With PBE, we obtain for the (010) surface of HfPtGe2 in Pmn21 (11.7 Å film) a mean nearest-neighbour (NN) spacing of 2.631 Å, a slab thickness between the outermost nuclei of 10.17 Å and a closest atom–atom distance of 2.559 Å.
With SevenNet-l3i5+D3(BJ) (machine-learned potential), we obtain for the (001) surface of ScAlO3 in C2/m (5.8 Å film) a surface energy of 1.60 J m-2.
With PBEsol, we obtain for HZO in Pmmn a formation enthalpy of -3.57 eV atom⁻¹.
Calculations on SnSiGeO6 in P2 with LDA (remark: doubtful: the cell and its end members may not have kept one structure) yield a ΔE_mix vs. C222 SnSi2O6 and C222 SnGe2O6 of 2.111 meV/atom.
With WC, we obtain for MnBi2S4 in R-3m a largest on-site spin moment of 4.353 μB.
With PBE+D3(BJ), we obtain for a neutral Al-on-S antisite in Al2SeS in R3m (28-atom cell) an average nearest-neighbor outward relaxation at the defect site of 0.406 Å and a largest displacement magnitude among host-lattice atoms of 0.541 Å.
Calculations on FeRu3Zn2Ge2 in I4mm with PET-OMat-S (machine-learned potential) yield a V/N of 13.7 Å³ per atom.
With LDA, we obtain for Ga4B2Sb3P3 in P1 a computed Eg of 0.00 eV.